compound, system, method, remark, "passivation reaction energy Er (products minus reactants) using Cl2 molecules as the reference, with the Fermi level halfway between the In0.5Ga0.5As band edges [eV]", "passivation reaction energy (negative if exothermic) from HCl, releasing 1/2 H2 (Fermi level at mid-gap of In0.5Ga0.5As) [eV]"
a Ga dangling bond (backed by two As and one O) with added Cl near the interface of Al2O3 on cation-terminated In0.5Ga0.5As(001), "0.4 Å into the In0.5Ga0.5As from interface 1, the upper cation-terminated (001) face of In0.5Ga0.5As against Al2O3", HSE06, "one site in one model; the site was built around H, so may be tight; a lower structure may be missing; not checked against measurements", -2.01, -1.03